First-principles data

Crystal	Symmetry	Case	Theory	Remark	Result
La4Ag3Cu	P4/mmm	-	PET-OMAD-S (machine-learned potential)	-	V/N 25.6 Å3/atom
tetragonal Y2ScGa2	P4/mbm	Gd incorporated on the Y sublattice (GdY), sublattice concentration 1/12	PBEsol	-	unit cell dimension a 7.393 Å; c lattice constant 4.219 Å; doped-site bond distance d_avg, averaged over the 6 nearest neighbours 3.054 Å; change in cell volume per atom 0.151 %
orthorhombic IrIn3	Pnma	(110) surface, 11.1 Å slab	HSE06	-	work function Φ 4.17 eV
trigonal MoAlN2	P3m1	-	rev-vdW-DF2	doubtful: it includes the strain energy of another functional's geometry	E_form -0.81 eV atom⁻¹
tetragonal CaYPt2	P4/mmm	-	PBEsol	-	D(E) averaged from about 0.2 eV below to about 0.2 eV above E_F 0.406 states/eV per atom; Fermi velocity averaged over the Fermi surface 7.746 10⁵ m/s; Hill shear modulus 38.32 GPa; E_VRH 100.8 GPa; elastic stiffness constant C11 138.5 GPa; elastic stiffness constant C12 72.31 GPa
SrIn6Ga2	P4/mmm	-	HSE06	-	D(E) averaged from about 0.4 eV below to about 0.4 eV above E_F 0.377 states/eV per atom
trigonal SrBeSbH	P3m1	As incorporated on the Sb sublattice (AsSb), sublattice concentration 1/9	HSE06	-	calculated largest energy gap near the Fermi level 1.990 eV; calculated highest occupied to lowest unoccupied eigenvalue gap 1.990 eV
tetragonal ThPt2B2C	I4/mmm	-	PBEsol	-	D(E) averaged from about 0.2 eV below to about 0.2 eV above E_F 0.461 states/eV per atom
Pb2HgO2Cl2	C2/m	-	revTPSS	-	calculated E_g 2.37 eV
FePt2	-	film with its surfaces parallel to the (10-10) planes, ~13 Å thick, outermost Fe replaced by Ru	LDA	-	magnetic moment 0.81 μ_B/atom
trigonal Ag4Zn4In3Ga	P3m1	-	r2SCAN	-	incompressibility 71 GPa
D019 MoIr3	-	Mn incorporated on the Ir sublattice (MnIr), sublattice concentration 1/18	r2SCAN	-	substitution energy E_sub 0.46 eV